compound & space group & functional & V/N [Å³ per atom] \\
\hline
ordered Sn$_{0.2}$Ge$_{0.8}$Te & R3m & GGA-PBE & 29.1 \\